Crystal & Symmetry & Case & Functional & Remark & Ionization energy [eV] \\
\hline
SnGeSe2 & Pmc2_1 & 2D sheet, N = 2 layers & DFT (LDA) & doubtful & 4.74 \\